DFT results

| Compound | Symmetry | System | Theory | Heat of formation [eV/atom] |
|---|---|---|---|---|
| GaCr12N6 (gallium chromium nitride) | R-3 | no spin | r²SCAN | -0.2 |
| LiAlWMo2O8 | Cmc21 | - | HSE | -2.2 |
| Ba2InO | Cmcm | - | r2SCAN+rVV10 | -1.6 |
| PbNd2S4 (lead neodymium sulfide) | I-42d | - | HSE | -1.8 |